## 4H-silicon carbide (P63mc, hexagonal), P(C) center, 4H, C(k) site, q = +1, defect concentration 1×10²⁰ cm⁻³, free-carrier scattering neglected, directionally averaged
r2SCAN + T-matrix and Boltzmann transport results
remark: this method missed its lab check on dopants that give free carriers; the defect's scattering is probably a little low
300 K lattice thermal conductivity with phonon MFPs boundary-limited to 20 nm: 26.7 W/(m K)
300 K lattice thermal conductivity with phonon MFPs boundary-limited to 100 nm: 62.8 W/(m K)
300 K lattice thermal conductivity with phonon MFPs boundary-limited to 1000 nm: 139 W/(m K)